{"compound": "orthorhombic CuMnLa2Si4", "space_group": "Amm2", "method": "r2SCAN meta-GGA", "D(E) averaged from about 0.2 eV below to about 0.2 eV above EF [states/eV per atom]": 0.416, "spin polarization near the Fermi level [%]": -45.02, "largest local spin magnetic moment μ_spin [Bohr magnetons]": 2.783}